- HgZnS2 [Pmn21], (010) surface, 8.0 Å film: GGA-PBEsol γ_surf 0.28 J/m2
- titanium silicide (Ti2Si) [P-62m], (10-10) surface, 17.7 Å film: r²SCAN γ_surf 2.47 J/m2
- TiCuB [Cmcm], (001) surface, 4.5 Å film: PET-OMAD-S (machine-learned potential) γ_surf 2.92 J/m2
- MnCo2Ga8 intermetallic [Cmmm], (110) surface, 19.2 Å film: GGA-PBEsol γ_surf 1.39 J/m2
- BaSr2Zn4 intermetallic [Immm], (100) surface, 6.6 Å film: GGA-PBEsol γ_surf 0.60 J/m2
- iridium germanide (Ir3Ge) [I4/mcm], (101) surface, 4.4 Å film: TM (remark: doubtful: it includes the strain energy of another functional's geometry) γ_surf 2.45 J/m2
- CsCNSe(010) [Pnma], 6.3 Å film: r²SCAN γ_surf 0.11 J/m2
- Ta2NbAl2 intermetallic [P4/mbm], (101) surface, 12.4 Å film: HSE (remark: doubtful: it includes the strain energy of another functional's geometry) γ_surf 2.67 J/m2
- Rh5Sn [Cmmm], (010) surface, 5.8 Å film: SevenNet-l3i5 (machine-learned potential) γ_surf 2.17 J/m2
- MgTi2Mo intermetallic [P4/mmm], (110) surface, 11.4 Å film: GGA-PBEsol γ_surf 1.91 J/m2
- CsLiPbSe2 [C2/m], (110) surface, 8.6 Å film: PBEsol+D3 (remark: doubtful: it includes the strain energy of another functional's geometry) γ_surf 0.33 J/m2
- silver arsenide (AgAs2) [P2_1/c], (001) surface, 7.7 Å film: rev-vdW-DF2 (remark: doubtful: it includes the strain energy of another functional's geometry) γ_surf 0.87 J/m2
- Hf2WTiC4 [R3m], (11-20) surface, 4.7 Å film: LDA (remark: doubtful: it includes the strain energy of another functional's geometry) γ_surf 3.97 J/m2
- SiN2(110) [Pa-3], 4.7 Å film: BEEF-vdW (remark: doubtful: it includes the strain energy of another functional's geometry) γ_surf 4.43 J/m2
- cesium manganese chloride (Cs2MnCl6) [Fm-3m], (110) surface, 14.3 Å film: vdW-DF2 (remark: doubtful: it includes the strain energy of another functional's geometry) γ_surf 0.20 J/m2
- Ti2GeN(11-20) [R-3m], 9.0 Å film: HSE (remark: doubtful: it includes the strain energy of another functional's geometry) γ_surf 1.82 J/m2
- MgPd3P [P21/m], (010) surface, 3.9 Å film: r²SCAN γ_surf 1.00 J/m2
- MgZr2 intermetallic [C2/m], (10-11) surface, 5.5 Å film: LDA (remark: doubtful: it includes the strain energy of another functional's geometry) γ_surf 1.38 J/m2
- IrCo [R-3m], (10-11) surface, 9.1 Å film: HSE (remark: doubtful: it includes the strain energy of another functional's geometry) γ_surf 2.03 J/m2
- tungsten phosphide (W2P3) [C2/m], (100) surface, 10.4 Å film: r²SCAN+D3(BJ)-ATM+SOC γ_surf 1.34 J/m2
- zirconium carbide (Zr6C5) [C2/m], (110) surface, 9.5 Å film: HSE (remark: doubtful: it includes the strain energy of another functional's geometry) γ_surf 2.58 J/m2
- Sc2IrAl intermetallic [P4/mmm], (110) surface, 11.6 Å film: r²SCAN+rVV10 (remark: doubtful: it includes the strain energy of another functional's geometry) γ_surf 1.70 J/m2
- YCuIn intermetallic [P-62m], (10-10) surface, 12.9 Å film: HSE (remark: doubtful: it includes the strain energy of another functional's geometry) γ_surf 1.42 J/m2
- CoCu2Al4 [Cm], (010) surface, 5.5 Å film: EAM (force field) γ_surf 1.43 J/m2